Calculated properties

[rev-vdW-DF2] CH₃CH(CH₃)OH(ad) → CH₃CH(CH₂)OH(ad) + H(ad) on Cp/Ir(111) (Cp precoverage 1.9 × 10¹⁴ cm⁻²), 1.61 nm² of surface per periodic cell (remark: this method missed its lab check on clean surfaces' barriers; the layer has a lower arrangement that the search missed; it binds differently on the clean surface; the clean surface's cell may differ in width): difference in gas-referenced transition-state energy between the covered and clean surfaces (covered − clean) = 0.31 eV
[r2SCAN] H impurity at the Σ5 (310)[001] symmetric tilt grain boundary in face-centered cubic Au, most energetically favourable interstice, solute density of one atom per 0.54 nm² (remark: this method missed its lab check): energy of the segregated solute minus that of the solute on an interstitial site in bulk Au = -0.38 eV
[G0W0@ωB97X-D3(BJ)//ωB97X-D3(BJ)] gaseous IF7, name: iodine heptafluoride: electron binding energy of occupied level 1, numbered downward from the highest with degenerate levels taken together = 14.6 eV, electron binding energy of occupied level 2, numbered downward from the highest with degenerate levels taken together = 15.6 eV, electron binding energy of occupied level 3, numbered downward from the highest with degenerate levels taken together = 16.4 eV, electron binding energy of occupied level 4, numbered downward from the highest with degenerate levels taken together = 17.3 eV, electron binding energy of occupied level 5, numbered downward from the highest with degenerate levels taken together = 17.9 eV, electron binding energy of occupied level 6, numbered downward from the highest with degenerate levels taken together = 18.4 eV
[ωB97M-V//ωB97X-D3(BJ)] oxidative addition reaction Ru(CH₂CHCHCH₂)(CO)₂ + H₂O → RuH(CH₂CHCHCH₂)(OH)(CO)₂ in the gas phase (remark: this method missed its lab check on activation energies; part of the path wasn't followed, so the barrier may be higher): singlet TS enthalpy relative to isolated reactants (T = 298 K) = 94.6 kJ/mol
[HSE06] cubic Y2O3 (Ia-3), Ge on Y's site next to Ge on Y's site, charge +1, spin 1/2, on the Y site with 6 O at a mean 2.28 Å and the Y site with 6 O at a mean 2.28 Å, about C1 symmetry, nucleus: Y with 6 O at 2.22 to 2.48 Å, 3.69 Å from the atom with the most spin (remark: this charge is never the stable one; the isotropic part lacks core polarization): isotropic HFCC of ⁸⁹Y = -7.22 MHz, anisotropic ⁸⁹Y hyperfine parameter b (A∥ = a + 2b) = -0.72 MHz
[HSE06 on r2SCAN geometries] amorphous oxide of In and Ga in the atomic ratio 2:1, Ga atom (bonded to 4 O at 1.81 to 1.86 Å), defect-free, melt-quenched sample 5 (remark: such values missed their lab check; a learned potential made the glass): ⁷¹Ga quadrupole coupling constant (C_Q) = 18.6 MHz
[LAK on r2SCAN geometries] In-Ga-Zn oxide (amorphous, 1:4:1 metal atomic ratio), O atom (bonded to 2 Ga; to 3 Ga without the defect; 1.55 Å from the defect) at interstitial H (charge -1; as a hydroxyl; nearest metals Ga at 2.2 Å, Ga at 2.7 Å, Ga at 2.7 Å, Ga at 2.8 Å and In at 3.0 Å) (remark: such values missed their lab check; a learned potential made the glass; metals trap two of the electrons, and in HSE06 such forms are almost never as stable as charge +1; includes a lasting rearrangement of the glass): ¹⁷O QCC (C_Q) = -4.04 MHz
[r2SCAN-D4/SMD//B3LYP-D4 with 12 explicit outer waters] [Ga(H₂O)₆]3+ + C₆H₁₂NO₄- = [Ga(C₆H₁₂NO₄)(H₂O)₂]2+ + 4 H₂O (aqueous), ligand, in any protonation state: bicinate (remark: the same calculation in ωB97M-V/SMD missed its lab check; the method's mean absolute error on like measurements is 2.9 log units): decadic logarithm of the complexation constant at 25 °C = 12.2
[r2SCAN ΔSCF on r2SCAN+rVV10 geometries] Ru(0001), with a full layer of H in fcc hollows, N atom (in C11H24HfN3, which has no bond to the surface; bonded to H, 2 C and Hf) of reacted HfCp(NMe2)3 (turned into C11H24HfN3 (with H from the slab, with no bond to the surface)), coverage 0.99 per nm² (remark: not checked against measurements; other products may be lower): initial-state part of the N 1s shift (relative to N bonded to 2 C and Hf in gaseous HfCp(NMe2)3, a mean over 3 such atoms, after adding the adsorbate-free surface's work function) = 4.27 eV
[ωB97X-D3(BJ)] transition state for the gas-phase protolysis reaction Pt(NH₂)F₅ + NH₃ → Pt(NH₂)₂F₄ + HF, reaction in the triplet state: H···F separation in the nascent bond = 0.95 Å, Mayer bond order between the bond-forming H and F atoms = 0.88
[transition-state theory on rev-vdW-DF2//r2SCAN+rVV10] uncovered Cu(111) surface, reaction C5H5* → C5H4* + H* (ligand's decomposition on a metal; following CpH → C5H5* + H), cell cross-section 0.88 nm² parallel to the surface: log10(k/s⁻¹) at 100 °C = -9.9, log10(k/s⁻¹) at 200 °C = -5.1, log10(k/s⁻¹) at 300 °C = -1.9, log10(k/s⁻¹) at 400 °C = 0.4
[optB88-vdW//rev-vdW-DF2] splitting of adsorbed SiH₃Cl into adsorbed SiH₂Cl and one hydrogen adatom on Si-terminated TaSi₂(101̄2) with silicon predeposited at an areal density of 11.8 atoms/nm², 1.53 nm² of surface per periodic cell (remark: the same calculation in rev-vdW-DF2 missed its lab check on clean surfaces' barriers): activation energy (Ea) relative to the adsorbed reactant state = 0.59 eV, transition-state energy relative to the separately adsorbed products = 1.64 eV, transition-state energy referenced to the vapor-phase reactant = 0.10 eV
[DD-PBE0 on r2SCAN geometries] an extra Ti atom in amorphous LaAlO3, charge +2, Fermi level at mid-gap, mean over cells' lowest sites (remark: not checked against measurements; a learned potential made the glass): solution energy referenced to the isolated Ti atom = -6.45 eV
[HSE06] tetragonal strontium titanate, Ir_Ti defect, charge +1, spin 1, about C1 symmetry, nucleus: Sr with 12 O at 2.64 to 2.87 Å, 3.4 Å from the atom with the most spin (remark: some of the distortion may be the host's own; the isotropic part lacks core polarization): strontium-87 Fermi-contact hyperfine coupling = -0.66 MHz, ⁸⁷Sr anisotropic hyperfine coupling b (A∥ = a + 2b) = -0.17 MHz
[r2SCAN+rVV10//rev-vdW-DF2] reaction Co(acac)2(g) + Si2H6(g) → CoSi2(s) + 2 CH3CCH(g) + 2 HCHO(g) + 2 CO(g) + 4 H2(g), acac: acetylacetonate (remark: this method missed its lab check, putting depositions too far uphill): ZPE-uncorrected reaction energy (electronic energies only) = 7.86 eV, Gibbs reaction energy at 200 °C, all gases at 1 bar each = 1.53 eV, Gibbs reaction energy at 300 °C, all gases at 1 bar each = 0.39 eV, Gibbs reaction energy at 400 °C, all gases at 1 bar each = -0.75 eV
[r2SCAN+rVV10] hydrogenated amorphous silicon carbide (SiC:H) with 42% H (modelled as Si40C44H60), reaction Si-C + CH3OH → Si-OCH3 + H-C of one molecule with one Si-C bond, at one 1.88 Å bond picked as typical, with the attacked Si bonded to 3 C and 1 Si, and the leaving C to 2 H and 2 Si at angles of 101°, 113° and 116° to the bond (remark: the glass is a bond-switching model): ΔZPE of the pre-reaction complex (vs. free molecule + bare glass) = 0.07 eV, ZPE of the transition state minus that of the free gas and the empty glass = -0.04 eV, ZPE correction to ΔE_rxn (relative to the separated gas molecule and glass) = 0.11 eV
[harmonic transition-state theory on rev-vdW-DF2] the reaction Al(N(CH3)2)* → Al* + N(CH3)2* on Al-terminated Ni2Al3(10-11) (remark: this method missed its lab check on barriers): base-10 logarithm of the forward reaction rate constant in s⁻¹ at 200 °C = 6.0, base-10 logarithm of the forward reaction rate constant in s⁻¹ at 300 °C = 7.3, base-10 logarithm of the forward reaction rate constant in s⁻¹ at 400 °C = 8.3, log10 of the reverse rate coefficient in s⁻¹ per surface site at 300 °C, for unit coverages of the reacting species = 2.8
[r2SCAN ΔSCF] diamond cubic silicon, (Se_Si + Bi_Si) complex, charge +1, atom: Bi with 3 Si at 2.63 Å and 1 Se at 3.21 Å, part of the defect (remark: such values missed their lab check, which had only other elements; one k-point can split like atoms by about 0.3 eV; the frozen core may make Bi's shifts too large): Bi 4f core-level binding energy shift relative to substitutional Bi on the Si site in charge state +1 = -0.77 eV, initial-state term of ΔEB(Bi 4f) (reference: Bi on the Si site, defect charge +1) = -0.77 eV, final-state screening term in ΔEB(Bi 4f) relative to Bi_Si(q = +1) = 0.00 eV
[ωB97X-D3(BJ)] gaseous Ti(CH3)2Br2: total dipole moment = 2.17 D
[ωB97X-D3(BJ)] the transition state of the gas-phase oxidative addition Rh(CH2CHCH2)(CO) + H2S → RhH(CH2CHCH2)(SH)(CO), singlet path: imaginary frequency magnitude = 588 cm⁻¹, total Hirshfeld charge of the reactant 1 fragment = 0.16 e
[r2SCAN] rhombohedral perovskite lanthanum aluminate, (v_Al + N_O) complex, charge +2, C1 symmetry, local vibrational mode: the 2nd highest of 3 found about its light atoms, an asymmetric O-N-O stretch (remark: its lab check passed, but had no case like this): harm. freq. = 1197 cm⁻¹, localised-mode wavenumber in the harmonic approximation for ¹⁵N rather than ¹⁴N on the defect's N site = 1172 cm⁻¹, ¹⁸O-labelled mode wavenumber in the harmonic approximation (label replacing one ¹⁶O at 1.27 Å from the N of the defect) = 1178 cm⁻¹
[ωB97M-V//ωB97X-D3(BJ)] gas-phase protolysis Pt(MeCp)(CH3)3 + CH3CH2OH → Pt(CH3CH2O)(MeCp)(CH3)2 + CH4 (remark: this method missed its lab check on transition metals' reaction enthalpies): enthalpy change of the reaction at 298 K = 21.7 kJ/mol, ΔG of reaction at 100 °C and 1 bar = 37.6 kJ/mol, ΔG of reaction at 200 °C and 1 bar = 41.8 kJ/mol, ΔG of reaction at 300 °C and 1 bar = 46.1 kJ/mol, ΔG of reaction at 400 °C and 1 bar = 50.3 kJ/mol
[ωB97M-V//ωB97X-D3(BJ)] the gas-phase dissociation MgCp(vinyl)⁺ → Mg(vinyl) + Cp⁺ (remark: not checked against measurements): E_diss at 0 K = 3.78 eV
[HSE06] C vacancy near the interface of nitrided SiO₂ on the polar faces of 4H-SiC, 1.3 Å into the 4H-SiC from interface 1, the Si face, (0001), of 4H-SiC against nitrided SiO2, at a site bonded to 4 Si (remark: one site in one model; this method missed its lab check; includes rebonding): Franck–Condon level for -2 → -1 above the valence band top of 4H-SiC = 2.26 eV, energy gained by relaxing the defect in charge state -1 from the geometry of charge state -2 = 0.86 eV, ΔQ between the relaxed geometries of charge states -1 and -2 = 3.8 amu^½ Å
[r2SCAN+rVV10] clean m-HfO₂(1̄11), ligand transfer O* + WOF4 → O-WOF3* + F*, which hands F to a top Hf atom (originally bonded to 6 O), simulation cell with a 1.31 nm² cross-section parallel to the surface (remark: not checked against measurements; the ligand ends on another atom): minimum ΔE_rxn over the sites sampled (separated reactants → product) = -3.22 eV
[r2SCAN ΔSCF] CuAu-I ordered InGaAs2 (P-4m2), Sn on In's site next to a vacancy of In, In and Ga in alternate (001) planes (the real alloy is mostly random), charge -2, atom: As with 2 Ga at 2.45 Å and 1 In at 2.61 Å, 2.2 Å from the defect (remark: such values missed their lab check; one k-point can split like atoms by about 0.3 eV): binding-energy shift of the As 3d photoemission peak from its position in the defect-free material = -0.94 eV, initial-state As 3d binding-energy shift with respect to the pristine crystal = -0.91 eV, final-state contribution to the As 3d core-level shift relative to the perfect crystal = -0.03 eV
[G0W0@ωB97X-D3(BJ)//ωB97X-D3(BJ)] gaseous Hf(MeCp)(NMe2), name: (dimethylamido)(methylcyclopentadienyl)hafnium (remark: not checked against measurements; a ground state's spin is unsure; spin-contaminated): electron binding energy of occupied level 7, numbered downward from the highest with degenerate levels taken together = 12.9 eV, electron binding energy of occupied level 8, numbered downward from the highest with degenerate levels taken together = 13.2 eV, electron binding energy of occupied level 9, numbered downward from the highest with degenerate levels taken together = 13.5 eV, electron binding energy of occupied level 10, numbered downward from the highest with degenerate levels taken together = 13.6 eV, electron binding energy of occupied level 11, numbered downward from the highest with degenerate levels taken together = 14.6 eV, electron binding energy of occupied level 12, numbered downward from the highest with degenerate levels taken together = 14.7 eV
[r2SCAN] amorphous oxide of Ga and Zn in the atomic ratio 5:1, 11 non-hydroxyl O atoms (those within 4 Å of the defect) at interstitial H (charge -1; as a hydroxyl; nearest metals Ga at 2.2 Å, Zn at 2.5 Å, Ga at 2.5 Å, Ga at 2.7 Å and Ga at 3.1 Å) (remark: not checked against measurements; a learned potential made the glass; metals trap two of the electrons; includes a lasting rearrangement of the glass; without the cell's charged background, about 0.2 eV higher per unit of positive charge): initial-state contribution to the mean oxygen 1s binding-energy shift from the same atoms in the absence of the defect = -0.22 eV
[PBEsol ΔSCF on r2SCAN+rVV10 geometries] bare GaAs(110), N atom (bonded to 2 C and Hf, and to Ga of the surface) of intact adsorbed HfCp(NMe2)3, coverage 0.74 per nm² (remark: its lab check passed, but had no case like this): binding energy Eb of the nitrogen 1s level with respect to the vacuum level of the surface without adsorbates (calibrated to one measured line) = 403.60 eV
[r2SCAN ΔSCF on r2SCAN+rVV10 geometries] Al(111) (clean surface), surface Al atom (bonded to 8 Al, and to N of the adsorbate; level with the adsorbate-free surface's top heavy atom; one of 2 alike) beside the adsorbed product of the step N2H4 → NHNH2* + H* (N2H4 dissociates at a bond to H), at a coverage of 0.91/nm² (remark: its lab check passed, but had no case like this; the product may have lower forms): Al 2p3/2 core-level binding energy relative to EF (calibrated against one experimental peak) = 73.00 eV, Al 2p3/2 BE shift from the substrate signal = 0.35 eV, Al 2p3/2 BE shift from the substrate line (initial-state part only) = 0.32 eV, final-state relaxation term in BE(Al 2p3/2) − BE(substrate Al 2p3/2) = 0.03 eV
[HSE06 on r2SCAN geometries] amorphous In-Ga-Zn oxide (In:Ga:Zn = 3:2:1), Ga atom (bonded to 4 O; 3.86 Å from the defect) at an O vacancy holding one H (charge -1; as H on metal; the missing O was bonded to 1 In, 1 Ga and 1 Zn; nearest metals Zn at 1.9 Å, Ga at 1.9 Å, In at 2.2 Å, Ga at 3.2 Å and In at 3.7 Å) (remark: such values missed their lab check; a learned potential made the glass; metals trap two of the electrons, and in HSE06 such forms are almost never as stable as charge +1; the sign means little, as η is near 1): ⁷¹Ga quadrupole coupling constant (C_Q) = -12.7 MHz
[r2SCAN+rVV10] orthorhombic antimony selenide, Taᵢ defect (remark: the spin is unsure; a lower state may be missing): unpaired electron count at charge +5 = 0.0, unpaired electron count at charge +1 = 0.0, unpaired electron count at charge -1 = 0.0